Calculated properties

Task: estimate the HSE result for C₅H₈N₆O (space group No. 2).
Answer: calculated band-gap energy 4.16 eV